{"formula": "Ti2HfC2N", "sg": "I4mm, no. 107", "xc": "PET-OMat-S (machine-learned potential)", "elastic stiffness constant C44 [GPa]": 164.4, "isotropic Poisson ratio (VRH)": 0.210, "isotropic aggregate VP [km/s]": 7.744, "polycrystalline shear wave velocity [km/s]": 4.693, "θD^el [K]": 697.0}
{"formula": "rock-salt YSe", "sg": "Fm-3m", "xc": "PBE", "elastic stiffness constant C44 [GPa]": 13.55, "isotropic Poisson ratio (VRH)": 0.323, "isotropic aggregate VP [km/s]": 4.577, "polycrystalline shear wave velocity [km/s]": 2.338, "θD^el [K]": 270.5}